Q: What does TPSS give for In2AlGaN3Sb (Cm) (remark: doubtful: it includes the strain energy of another functional's geometry)?
A: The energy of formation is -0.1 eV/atom.

Task: estimate the hybrid DFT (HSE06) result for Sr2Ge4Sb3As (Cm).
Answer: energy of formation -0.3 eV/atom

Task: estimate the r²SCAN-L result for ZrTiTa2Si2 (P4mm).
Answer: energy of formation -0.6 eV/atom

Task: estimate the DFT (LDA) result for CsMgAs (P4/nmm).
Answer: energy of formation -0.8 eV/atom